K2SnGeCl6 [Pm]
functional: GGA-PBEsol
computed E_gap: 2.75 eV

In3GaPSb2As [Pmm2], -2% uniaxial strain along [001]
functional: PET-OMat-S (machine-learned potential)
strain energy Es: 1.747 meV/atom
σ_uniaxial (tensile > 0): -0.885 GPa

fcc Pb
functional: DFT-LDA
DOS within ~0.2 eV of EF: 0.464 states/eV per atom
Fermi-surface average of vF: 15.23 10⁵ m/s

In2Ga3P5 [R3m], -1.5% biaxial strain in the (0001) plane
functional: GGA-PBEsol
average electron effective mass: 0.09 m0

ordered Al0.25Sc0.5In0.25N [I4/mmm]
functional: GGA-PBEsol
crystallographic density Dx: 5.473 g cm⁻³
average distance from each atom to its closest neighbor: 2.144 angstrom
unit-cell edge length a: 4.436 angstrom
c lattice constant: 8.874 angstrom
average distance from the Al site to its 6 nearest neighbors: 2.152 angstrom

Co5NbTa2Ti2 [P4/mmm], +1.5% biaxial strain in the (110) plane
functional: vdW-DF
DOS within ~0.2 eV of EF: 1.262 states/eV per atom
direction-averaged in-plane stress σip (positive for tension): 2.192 GPa

WS2, sheet, +0.8% biaxial strain in its plane
functional: PET-OMat-S (machine-learned potential)
lowest zone-centre optic mode frequency (negative when imaginary): 285.1 cm^-1

PtIrGeSi [P4mm], on the lattice of PtNiGeSi
functional: GGA-PBE
DOS within ~0.2 eV of EF: 0.360 states/eV per atom
Fermi-surface average of vF: 5.534 10⁵ m/s

ZrCu [Pm-3m], +1.5% biaxial strain in the (111) plane
functional: revPBE
net magnetization: 0.00 Bohr magnetons per atom

Zr3Se4Te2, freestanding sheet
functional: rev-vdW-DF2
E_f: -1.18 eV/atom

CdHgSeTe [P3m1], -1% biaxial strain in the (0001) plane
functional: SevenNet-l3i5 (machine-learned potential)
strain energy Es: 1.332 meV/atom
direction-averaged in-plane stress σip (positive for tension): -0.639 GPa

hexagonal ZnSe, +1% biaxial strain in the (0001) plane
functional: PET-MAD-S 1.6 (machine-learned potential)
strain energy Es: 1.718 meV/atom
direction-averaged in-plane stress σip (positive for tension): 1.195 GPa